Calculated properties

SrMg2As2 (#164); r2SCAN+rVV10; E_form -1.16 eV/atom
Mo3S2Se2 (#148), chemically disordered alloy; r2SCAN; E_form -0.69 eV/atom
Ba3Si6O12N2 (#147); r2SCAN; E_form -2.93 eV/atom
Li5TaO5 (#12); r2SCAN; E_form -2.53 eV/atom
Sn0.619W0.381S2 (#164), chemically disordered alloy; r2SCAN+rVV10; E_form -0.52 eV/atom
SrMo0.75Ge0.25O3 (#123), chemically disordered alloy; r2SCAN+U; E_form -2.60 eV/atom
Cu0.733Pd0.267RhO2 (#166), chemically disordered alloy; r2SCAN; E_form -0.77 eV/atom
Ni2Si0.5Ge0.5O4 (Fd-3m), random alloy; r2SCAN+U; E_form -1.82 eV/atom
YLaO3 (#206), chemically disordered alloy; r2SCAN; E_form -3.75 eV/atom
HfTe (#187); r2SCAN; E_form -0.77 eV/atom
Hg0.886Zn0.114Te (#216), chemically disordered alloy; r2SCAN+rVV10; E_form -0.20 eV/atom
titanium diselenide (#186); r2SCAN+rVV10; E_form -1.30 eV/atom